First-principles data

transition-state theory on optB88-vdW//r²SCAN+rVV10 gives the reaction OH* + benzotriazole → C6H4N3* + H2O on amorphous HfO2 with 6.7 OH per nm² (1.19 nm² cell, gas at 10 Pa) (remark: not checked against measurements; one patch of a glass that a learned potential made; other bonds change too) an Arrhenius activation energy of the gaseous product's desorption step, 250 °C of 1.75 eV and a lg(k_des/s⁻¹) for gaseous product desorption, T = 250 °C of 0.0.

transition-state theory on r²SCAN+rVV10 predicts that the reaction OH* + OctPO3H2 → C8H18O3P* + H2O (OctPO3H2 = octylphosphonic acid) on amorphous Al2O3 with 7.2 OH per nm² (2.22 nm² cell, gas at 10 Pa) (remark: not checked against measurements; one patch of a glass that a learned potential made; other bonds change too; the path is probably at a poor site; the slab has a lower form; with estimated vibrations) has an Arrhenius activation energy of the gaseous product's desorption step, 250 °C of 0.53 eV, a log10 of the pre-exponential factor for product desorption in s⁻¹ at 250 °C of 17.8 and a lg(k_des/s⁻¹) for gaseous product desorption, T = 250 °C of 12.7.

transition-state theory on HSE06-D3(BJ)//r²SCAN+rVV10 predicts that the reaction [C2H3O2]* + Hf(NMe2)4 → NMe2* + [C2H3O2]Hf(NMe2)3 (Hf(NMe2)4 = tetrakis(dimethylamido)hafnium) at a full inhibitor layer of acetic acid (bound by AcOH + OH* → C2H3O2* + H2O; 3.4 per nm²) on OH-terminated amorphous SiO2 (4.1 OH nm⁻²) (1.45 nm² cell, gas at 10 Pa) (remark: not checked against measurements; one patch of a glass that a learned potential made; the slab has a lower form; with estimated vibrations) has an Arrhenius activation energy of the gaseous product's desorption step, 250 °C of 0.92 eV and a lg(k_des/s⁻¹) for gaseous product desorption, T = 250 °C of 12.2.

transition-state theory on HSE06-D3(BJ)//r²SCAN+rVV10 gives the reaction O-H* + Ru(dmpd)2 → O-Ru(dmpd)* + Hdmpd (Ru(dmpd)2 = bis(2,4-dimethylpentadienyl)ruthenium) on amorphous TiO2 with 4.1 OH per nm² (1.46 nm² cell, gas at 10 Pa) (remark: not checked against measurements; one patch of a glass that a learned potential made) an Arrhenius activation energy of the gaseous product's desorption step, 250 °C of 1.76 eV and a lg(k_des/s⁻¹) for gaseous product desorption, T = 250 °C of 4.1.